Computed values

Ho8IrCu8Pb7 (Fmm2), no spin by r2SCAN => enthalpy of formation -0.46 eV atom⁻¹